Simulation summary

Compound, Space group, System, Theory, Remark, Result
BaRu2Ge2, #70, "crystal structure from r²SCAN, cell edges a, b, c in order of increasing length", LAK, -, ⟨vF⟩ 3.15 ×10⁵ m/s
antipolar orthorhombic (Pbca) HfO2 with Dy on 12.5% of the cation sites and compensating vacancies on 3.12% of the O sites, -, "stress-free, one quasi-random Hf28Dy4O62 cell", r2SCAN+rVV10, not checked against measurements, E − E_Pca2_1 -4.6 meV per formula unit
aqueous speciation reaction [Hf(OH)4(H2O)2] + NH3 = [Hf(NH3)(OH)4(H2O)] + H2O, -, -, ωB97M-V/C-PCM//B3LYP-D4 with no outer waters, "not checked against measurements, and ωB97M-V/SMD's mean absolute error on binding constants is 8.1 log units", logarithm of the equilibrium constant (log_10 K) at 25 °C 3.0
SrPd5, #191, -, RPBE, not checked against measurements, "AFS (sum of spin-up and spin-down) 28.7 Å⁻²; ⟨vF⟩ 4.11 ×10⁵ m/s; electronic density of states at the Fermi energy, N(EF) 1.01 states/(eV atom)"
"O_i defect in amorphous In-Ga oxide, cation ratio In:Ga = 1:1", -, "at a site where it rests at charge 0 as a peroxide ion, with O bonded to In at 2.17 Å, In at 2.19 Å, and O bonded to Ga at 1.96 Å, Ga at 2.20 Å, In at 2.29 Å", HISS, "a learned potential made the glass; not checked against measurements, and a related check on crystals missed; one site in one model", charge-state transition level (0/2-) under the CBM 1.35 eV; charge-state transition level (0/2-) referenced to the VBM 2.44 eV
Σ3 (33-1)/(1 1 13)[1-10] ATGB in fcc Cu, -, -, RPBE, the same calculation in r2SCAN missed its lab check, grain boundary energy 0.467 J/m^2
elementary step MoF5* + SiH3* → MoF4* + SiH3F* on Si-terminated Mo3Si(110), -, -, rev-vdW-DF2, this method puts whole depositions too far uphill; a bond is so stretched that an adsorbate may be little more than its pieces, reaction energy with each species adsorbed separately -1.02 eV
IrSi, #62, 0.2 at% Si above stoichiometry, r2SCAN + transition-state theory with r2SCAN vibrations, "this method missed its lab check on diffusion in compounds; the perfect crystal would probably distort at 0 K; the crystal distorts easily, so it may depend on the cell; may not be converged with the cell's size; a lower path may exist", "Ea of the net-transport (non-tracer) diffusivity of Si along b at 300 °C 2.02 eV; lg D of Si parallel to b at 100 °C, mass-transport diffusivity rather than tracer diffusivity, D in cm² s⁻¹ -32.0; lg D of Si parallel to b at 300 °C, mass-transport diffusivity rather than tracer diffusivity, D in cm² s⁻¹ -22.4; lg D of Si parallel to b at 400 °C, mass-transport diffusivity rather than tracer diffusivity, D in cm² s⁻¹ -19.8; pre-exponential factor of the net-transport (non-tracer) diffusion coefficient of Si along the b axis 2e-05 cm²/s; ΔV* for Si diffusion ∥ b (net transport, not tracer) -0.09 atomic volumes"
β-Si3N4(0001) with 6.0 NH2 and 6.0 NH per nm², -, "C atom (in C8H11O2Si; bonded to H and 2 C; one of 5 alike) of the adsorbed product of the step N-H* + SiPh(OMe)3 → N-SiPh(OMe)2* + MeOH, coverage 0.67 per nm²", r2SCAN+rVV10, the product may have lower forms, d(C–H) 1.08 Å; minimum C–C bond length 1.39 Å; max. C-C bond distance 1.40 Å; height h above the top non-H atom of the adsorbate-free slab 2.9 Å
a vacancy of W beside a vacancy of S in free-standing monolayer 2H-WS2, -, -, dielectric-dependent range-separated hybrid r2SCAN, such values missed their lab check, charge-state transition level (-/2-) referenced to the VBM 2.62 eV; charge-state transition level (-/2-) under the CBM 0.31 eV; (-1/-2) charge transition level relative to the vacuum level -3.81 eV
O2 molecule at an interstitial site in amorphous InGaZnO with an In:Ga:Zn ratio of 2:1:1, -, "charge 0, as a triplet O2 molecule, with O bonded to no metal, and O bonded to Zn at 2.38 Å, In at 2.63 Å", r²SCAN, a learned potential made the glass, "distance between the two bonded oxygen atoms 1.214 Å; ω_max of the defect (harmonic, host fixed) 1495 cm^-1; mean atoms-in-molecules (AIM) charge of that oxygen -0.08 e"
gaseous AlMe2(CF3)⁻, -, "doublet, anion of: dimethyl(trifluoromethyl)aluminium", ωB97X-D3(BJ), -, shortest Al–C bond length (central atom to ligand) 2.004 Å; maximum centre-to-ligand Al–C distance 2.085 Å; narrowest C–Al–C angle 105 deg; largest C–Al–C bond angle 113 deg
TiAlN2, #141, "silver dopant on a titanium site, ordered alloy", r²SCAN, not checked against measurements, dissolution energy of Ag with elemental bulk Ag and Ti as reference states 6.48 eV
reaction Ru(dmbd)* → Ru(CH3C(CH)C(CH2)CH3)* + H* on Ru(10-15), -, "dmbd: 2,3-dimethylbutadiene", harmonic transition-state theory on r2SCAN+rVV10//rev-vdW-DF2, the same calculation in rev-vdW-DF2 missed its lab check on barriers, "log10(k1/s⁻¹), forward step, T = 200 °C 7.2; log10(k1/s⁻¹), forward step, T = 300 °C 8.3; log10(k1/s⁻¹), forward step, T = 400 °C 9.1; lg(k_rev/s⁻¹) at 300 °C, site-normalised, unit coverages 6.1"
"Ta(NMe2)5 adsorbed on hydroxylated α-Al2O3(0001), with 15.3 bridging OH per nm²", -, "coverage 0.73 per nm², intact", ωB97M-V//r2SCAN+rVV10, not checked against measurements, binding energy to the surface (negative if bound) -0.99 eV
the reaction SiH2CH3* → SiHCH3* + H* on W(110), -, -, RPBE//rev-vdW-DF2, not checked against measurements, reaction energy with each species adsorbed separately -0.38 eV